Calculated properties

Task: estimate the HISS result for Te substituting for S (site 4 of 4) in MgZn2S2Se (P3m1) (1 in 16).
Answer: calculated maximum gap around the Fermi energy 3.213 eV and calculated electronic gap between occupied and empty levels 3.213 eV

Q: What does SevenNet-l3i5 (machine-learned potential) give for AlGa5P2As4 (C2/m)?
A: The cell volume per atom is 18.6 Å3/atom.

Task: estimate the OFR2 result for rhombohedral ZrTi4N2 (R-3m).
Answer: average DOS within approximately ±0.4 eV of the Fermi level 0.912 states/eV per atom

Task: estimate the r²SCAN+D3(BJ)-ATM result for orthorhombic Mg2TaN3 (Cmc21).
Answer: calculated direct band gap 3.551 eV

Q: What does revTPSS give for Zr3W3C5 (Cm) (remark: doubtful: it includes the strain energy of another functional's geometry)?
A: The formation energy is -0.56 eV atom⁻¹.

Q: What does DFT (r2SCAN) give for a (110) slab of monoclinic Bi2Si2O7 (C2/m) (11.1 Å slab)?
A: The E_vac − E_CBM is 3.18 eV.

Q: What does hybrid DFT (HSE06) give for TaCo (Cmcm) (remark: doubtful: it includes the strain energy of another functional's geometry)?
A: The formation energy is 0.15 eV atom⁻¹.

Task: estimate the PBEsol+DMFT result for monoclinic NaLaNiWO6 (P21/m).
Answer: maximum long-time d-shell magnetic moment in the paramagnetic phase 1.840 Bohr magnetons and largest instantaneous d-electron local moment 1.891 Bohr magnetons

Q: What does DFT (PBEsol) give for Zr2GeSiO8 (P2/m)?
A: The εs is 30.5.

Task: estimate the DFT (r2SCAN) result for orthorhombic AgBiSF2 (Cmcm).
Answer: formation energy -1.46 eV atom⁻¹

Q: What does DFT (r2SCAN) give for a neutral Hg vacancy (site 3 of 3) in rhombohedral CdHg3Zn3Te7 (R3m) (42 atoms per supercell, pure elements as reference) (remark: doubtful)?
A: The formation enthalpy is 1.44 eV.

Q: What does DFT (r2SCAN) give for AlVO4 (Cmcm)?
A: The cell volume per atom is 10.8 Å3/atom.

Q: What does BEEF-vdW give for a (11-20) slab of trigonal ordered Cd0.75Hg0.25S0.5Te0.5 (P3m1) (8.7 Å slab)?
A: The calculated direct band gap is 1.314 eV.

Task: estimate the DFT (PBEsol) result for the (11-20) surface of Ir3Pt (R-3m) (5.5 Å film).
Answer: average DOS within approximately ±0.2 eV of the Fermi level 1.661 states/eV per atom

Task: estimate the PBEsol+U result for the (101) surface of GdCo2B2 (I4/mmm) (9.9 Å film).
Answer: net spin moment 1.44 μB per atom

Q: What does r²SCAN+SOC give for trigonal Ag8Cu (P-3m1)?
A: The average DOS within approximately ±0.4 eV of the Fermi level is 0.252 states/eV per atom.